First-principles data

Task: estimate the r2SCAN result for Ca4O6Pd (R-3c) (-2.4% biaxial strain in the (0001) plane).
Answer: effective mass of electrons 1.68 m₀